Simulation summary

TeSe (C2), (100) surface, 22.3 Å film
functional: HSE06@PBE
conduction band minimum below the vacuum level: 4.66 eV